DFT results

VASP (HSE06 single points, Freysoldt) predicts that fourfold-coordinated vacancy adjacent to La and Sr in HfO2 at Δμ(O) = −1 eV has an optical depth of the first electron of 2.42 eV.